Calculated properties

1. Mg2PtRhCu4 [I4/mmm]: hybrid DFT (HSE06) density of states within about 0.4 eV of the Fermi level 0.215 states/eV per atom, highest zone-centre vibration of the computed cell 319.0 cm⁻¹, energy of mixing from MgRhCu2 and MgPtCu2 in the P4/mmm structure -2.849 meV/atom
2. Al2Ga3InP6 [Pmm2]: DFT (r2SCAN) formation energy -0.56 eV per atom
3. RbCsSeF6 [P3m1]: PET-MAD-S 1.6 (machine-learned potential) shear modulus (Hill average) 11.04 GPa, Young's modulus (Hill average) 29.10 GPa, Poisson's ratio (Hill average) 0.318, longitudinal speed of sound in a polycrystal 3.097 km/s, transverse speed of sound in a polycrystal 1.599 km/s, elastic Debye temperature 205.0 K
4. V2Si [I4/mcm]: DFT-LDA formation energy -0.45 eV per atom
5. Hg5CdSe2Te4 [C2]: optB88-vdW (remark: doubtful: it includes the strain energy of another functional's geometry) energy of mixing from Hg3SeTe2 and Cd3SeTe2 in the I-4m2 structure -1.472 meV/atom
6. Ga2Al2Te5Se [P1]: DFT (PBEsol) (remark: doubtful) electron effective mass 0.43 electron masses
7. InN [P-6m2]: LDA (VWN) computed band gap 0.00 eV; vs expt.: InN (P63mc): band gap 0.7 eV (300 K, direct)
8. Al4N3P [P3m1], at 3 GPa: TM volume 12.2 Å³ per atom
9. Hf2SiO [P63/mmc], +1% biaxial strain in the (0001) plane: WC computed band gap 0.00 eV
10. Ga2BNP2 [Cm]: PET-MAD-S 1.6 (machine-learned potential) formation energy -0.39 eV per atom
11. B19 IrMo, +2% (001) biaxial strain, out-of-plane dimension fixed: DFT (r2SCAN) (remark: doubtful: differences from other cells or methods may come from unequal k-meshes, smearings or other settings; without LO-TO splitting) highest zone-center phonon 208 cm⁻¹
12. MgO [P42/mnm]: DFT (PBEsol) shear modulus (Hill average) 37.16 GPa, Young's modulus (Hill average) 100.5 GPa, elastic constant C11 126.2 GPa, elastic constant C12 98.19 GPa, elastic constant C13 98.57 GPa; vs expt.: MgO (Fm-3m): shear modulus 128 GPa, Young's modulus 332 GPa (Kodak Irtran 5)